Calculated properties

At the optB88-vdW//r2SCAN+rVV10 level, an inhibitor layer of aniline (bound by aniline → C6H6N* + ½ H2) on 0.25 ML O(hcp)/Ru(0001) in the (2×2) phase (supercell area of 1.76 nm²) (remark: r2SCAN+rVV10 missed its lab check on layers' densities and losses) shows a reaction energy per added molecule (from 3.4 to 4 per nm²) of -1.05 eV and a reaction energy per added molecule (from 4 to 4.5 per nm²) of 1.20 eV.

According to HSE06 (partly with r2SCAN force constants) + T-matrix and Boltzmann transport, a Ba-for-Al substitution (Ba$_{\mathrm{Al}}$) in 2H-AlN (charge state -1, free-carrier scattering neglected, directionally averaged) (remark: the same calculation in r2SCAN missed its lab check on dopants that give free carriers; the defect's scattering is probably a little low; from a small supercell, whose images affect the defect strongly) has a threshold defect concentration (lowering the lattice thermal conductivity at 300 K by 10%) of 1.5e+18 cm⁻³ and a threshold defect concentration (lowering the lattice thermal conductivity at 300 K by 50%) of 3.1e+19 cm⁻³.

According to CCSD(T)//ωB97X-D3(BJ), the gas-phase dissociative electron attachment e⁻ + AlH(iBu) → AlH⁻ + iBu (remark: not checked against measurements) has a thermochemical threshold energy at 0 K of 1.56 eV.

According to PBE0-D3(BJ)//ωB97X-D3(BJ), the gas-phase dissociation HfCl(NMe2)2 → Hf(NMe2)2 + Cl (remark: not checked against measurements) has a bond dissociation energy at 0 K of 5.31 eV.